DFT results

revPBE run on MoB-type tungsten monoboride, Ta at the W position (Ta_W), 25% Ta doping finished: DOS within ~0.4 eV of E_F = 0.290 states/eV per atom